First-principles data

Compound, Symmetry, Case, Theory, Remark, Result
a single Mo adatom on Ta(110) under 1.5% of biaxial compression, -, -, r²SCAN+rVV10, not checked against measurements, hopping diffusion barrier in the easiest direction 0.573 eV
scission of SiHCH₃* into SiCH₃* and H* on the (011) face of IrSi terminated by Si (axes b < a < c), -, -, RPBE//rev-vdW-DF2, not checked against measurements, reaction energy (each species adsorbed separately) -0.11 eV
aqueous-phase conversion of [Ni(HSO₄)(H₂O)₅]⁺ to [Ni(SO₄)(H₂O)₅] with release of H⁺, -, "ligand, in any protonation state: sulfate", LC-ωPBE-D3(BJ)/SMD//B3LYP-D4 with no outer waters and a literature proton hydration energy, the same calculation in ωB97M-V/SMD missed its lab check; the method's mean absolute error on like measurements is 4.1 log units, pKa at 25 °C -1.4
gas-phase reaction [LuBr3]2 → 2 LuBr3, -, -, ωB97M-V//PBE0-D3(BJ), not checked against measurements, dissociation enthalpy at 298 K 209.6 kJ/mol; Gibbs energy of reaction at 298 K and 1 bar 156 kJ/mol; Gibbs energy of reaction at 500 K and 1 bar 117 kJ/mol; Gibbs energy of reaction at 700 K and 1 bar 77 kJ/mol
otherwise H-saturated Si(110), -, "reaction SnH3* → SnH* + H2(g) (elimination from an adsorbed fragment; the group's H leaves with one of its own H atoms) at two bonded surface atoms (Si-SnH3 and Si-H), 1.25 nm² cell", transition-state theory on RPBE//r²SCAN+rVV10, not checked against measurements; a higher saddle may lie on the way; the surface rearranged as it relaxed, log10 of the rate constant of crossing the barrier in s⁻¹ (400 °C) 4.7; log10 of the rate constant of crossing the barrier in s⁻¹ (600 °C) 6.7; log10 of the rate constant of crossing the barrier in s⁻¹ (800 °C) 7.9; log10 of the rate constant of crossing the barrier in s⁻¹ (1000 °C) 8.8
[Ru(C₂H₆O₇P₂)(H₂O)₄]⁺(aq), -, "octahedral, doublet, ligand bound by 2 phosphoryl O, protonated at alcohol O and phosphoryl O ×2; ligand, in any protonation state: 1-hydroxyethane-1,1-diphosphonate", B3LYP-D4/C-PCM with no outer waters, -, O-H bond length of the most positive H 0.973 Å; zero-point energy 554.5 kJ/mol; coordination number of Ru 6
asymmetric 52.2° grain boundary (5 -11 3)/(-5 -9 7) (Σ31) in fcc Rh, -, -, PBEsol, not checked against measurements, grain boundary energy 1.47 J/m²
wurtzite ZnO, P63mc, "Au on Zn's site, charge -1, Au relaxed off the site, no free-carrier scattering, 1e20 defects/cm³, 300 K, relaxation-time approximation", HSE06 (partly with r²SCAN force constants) + T-matrix and Boltzmann transport, the same calculation in r2SCAN missed its lab check on dopants that give free carriers; the defect's scattering is probably a little low, phonon frequency (below which 50% of the heat is carried) 2.3 THz; phonon mean free path (below which 50% of the heat is carried) 42 nm
O impurity at the bcc Mo Σ5 (310)[001] symmetric tilt GB, -, "interstitial, 3.19 solute atoms per nm²", r²SCAN + Landauer transport, this method missed its lab check on pure metals' clean boundaries; may not be converged, specific resistance added to the clean boundary's 0.347 fΩ m²; specific resistance 1.01 fΩ m²; mean electron reflection probability 55.5 %; Landauer conductance per area 0.5473 ×10¹⁵ S/m²
scission of CH₄* into CH₃* and H* on Si-terminated MnP-type RhSi(011) (cell axes ordered b < a < c), -, -, r²SCAN+rVV10//rev-vdW-DF2, not checked against measurements, reaction energy (each species adsorbed separately) -0.44 eV
amorphous SiBCN with 8% H (modelled as Si28B24N54C8H10), -, "reaction Si-N + HF → Si-F + H-N of one molecule with one Si-N bond, mean over 3 typical bonds", r²SCAN on r²SCAN+rVV10 geometries, the same calculation in r2SCAN+rVV10 missed its lab check on reaction energies; the glass is a bond-switching model; this glass's gap and easiest reactions may be those of defects; many such bonds gave no path; at some sites the attacked bond doesn't fully break, "reaction energy (from the free gas and the empty glass, negative if favourable) -0.07 eV"
N substitutional at the O site of freestanding single-layer SnO, -, -, rev-vdW-DF2, an unsure charge correction; such values missed their lab check, transition level above valence band (-1/-2) 3.96 eV; transition level below conduction band (-1/-2) -0.91 eV; transition level relative to the vacuum level (-1/-2) -1.62 eV
amorphous 5:1:3 indium-gallium-zinc oxide, -, "Zn atom (with a share of the trapped electrons; neighbours O at 2.00, 2.05 and 2.46 Å; nearest metal Zn at 2.51 Å; 1.84 Å from the defect) at an O vacancy (charge 0; the missing O was bonded to 2 In and 2 Zn; nearest metals Zn at 1.7 Å, Zn at 1.8 Å, In at 2.4 Å, In at 2.7 Å and Zn at 2.7 Å)", LAK ΔSCF on r²SCAN geometries, not checked against measurements; a learned potential made the glass, core-level Zn 2p binding-energy shift (relative to its element's mean in the defect-free film) 0.21 eV
gaseous fluorotrimethylsilane (SiMe3F), -, "C atom (bonded to 3 H and Si; one of 3 alike), isolated molecule", HSE06 ΔSCF on r²SCAN+rVV10 geometries, -, "core-level C 1s binding energy (from the vacuum level, calibrated to one measured line) 290.16 eV; core-level C 1s binding-energy shift (relative to C bonded to 4 H in gaseous CH4) -0.68 eV"
gas-phase dissociation MoCl(PMe3)2 → MoCl(PMe3) + PMe3, -, -, B2GP-PLYP-D3(BJ)//ωB97X-D3(BJ), not checked against measurements, bond dissociation energy at 0 K 1.19 eV
amorphous TiO2 with 4.1 OH per nm², -, "reaction O-H* + TiCl4 → O-TiCl3* + HCl, 1.46 nm² cell, gas at 10 Pa", transition-state theory on HSE06-D3(BJ)//r²SCAN+rVV10, r2SCAN+rVV10 missed its lab check on sticking probabilities; a higher saddle may lie on the way; one patch of a glass that a learned potential made; the adsorbed molecule has a nearly broken bond, Arrhenius activation energy of the reaction from the adsorbed state (250 °C) 0.37 eV; log10 of the rate constant of the reaction from the adsorbed state in s⁻¹ (250 °C) 9.5
bixbyite In₂O₃, -, "Hg substitutional on In, in its lowest form at each charge", HSE06, not checked against measurements, transition level above valence band (+1/0) 0.89 eV; pressure coefficient of the transition level's height above the valence band (+1/0) 5 meV/GPa; pressure coefficient of the transition level's depth below the conduction band (+1/0) 32 meV/GPa
"methylated amorphous SiO2 (a model of SiOCH), with 2.8 Si-CH3 and 1.4 OH per nm²", -, "inhibitor layer of 1,3-dimethylimidazol-2-ylidene (bound by IMe + H* → C5H9N2*), 1.45 nm² cell", r²SCAN+rVV10, this method missed its lab check on layers' densities and losses; one more molecule would fit; one patch of a glass that a learned potential made; the slab may have a lower form; this layer may not form, saturation coverage (until sites run out or further molecules gain over 0.7 eV less than the first) 0.7 molecules per nm²
"fluorinated hexagonal La2O3(0001), with 15.0 F per nm²", -, surface F atom (bonded to 4 La; 2.3 Å below the surface's top heavy atom; one of 4 alike), r²SCAN+rVV10, "one of several forms of this termination; the surface is metastable, as it has a lower form", shortest bond length F-La 2.45 Å; longest bond length F-La 2.62 Å
"4H-SiC(0001) surface with one OH on every topmost Si atom, after substitution of F for 6.1 OH per nm²", -, 0.98 nm² cell, r²SCAN+rVV10, from a provisional projection; on the hexagonally stacked one of this polytype's two terraces; the starting surface has a lower form, mean ICOHP of the intact back bonds to C before the modification (surface Si bonded to 1 F of the added atoms) -7.24 eV; mean ICOHP of the intact back bonds to C after the modification (surface Si bonded to 1 F of the added atoms) -7.34 eV
clean m-HfO₂(1̄11), -, "surface Hf atom (bonded to 6 O, and to F of the adsorbate; 1.4 Å below the adsorbate-free surface's top heavy atom; one of 2 alike) beside reacted WF6 (split into F5W (on Hf and O) and F (on Hf)), coverage 0.76 per nm²", HSE06 ΔSCF on r²SCAN+rVV10 geometries, "its lab check passed, but had no case like this; its calibration, in a metal, may not carry over; other products may be lower; less sure for a transition metal in a compound", "core-level Hf 4f7/2 binding energy (from the vacuum level of the adsorbate-free surface, calibrated to one measured line) 21.70 eV"
"amorphous SiOCN (hydrogen content 11 at.%, cell composition Si₄₀O₄₀N₁₈C₁₀H₁₄)", -, "one He atom, at one cell's lowest site, centred 2.85 Å from the nearest atom of the undisturbed glass, closest contact He to H 2.84 Å", r²SCAN on r²SCAN+rVV10 geometries, not checked against measurements; the glass is a bond-switching model, "solution energy (from the free gas, negative if bound) -0.01 eV"
Al(C2H5)2Cp adsorbed on Al/Rh-terminated RhAl(110), -, -, rev-vdW-DF2, -, zero-point energy change on adsorption -0.01 eV; net Bader charge on the adsorbate -0.07 e; work function change on adsorption (one adsorbate per 1.77 nm²) -0.64 eV; highest harmonic wavenumber of the adsorbate 3088 cm-1
RuSi, Pm-3m, -, r²SCAN, not checked against measurements, bulk ballistic conductance per area at 300 K (along [001]) 0.433 ×10¹⁵ S/m²